Simulation summary

1. O interstitial near the amorphous HfO<sub>2</sub>/amorphous In<sub>2</sub>O<sub>3</sub> interface, 2.3 Å deep in the a-In<sub>2</sub>O<sub>3</sub> layer measured from interface 2, with bonds to 1 In and 1 O when charged +2, and to 3 In when charged -2: r²SCAN (remark: one site in one model; shallow levels aren't counted) q(E<sub>F</sub> = E<sub>VBM</sub>), a-In<sub>2</sub>O<sub>3</sub> 1 e, most stable charge state when E<sub>F</sub> lies at the CBM of a-In<sub>2</sub>O<sub>3</sub> 0.00 e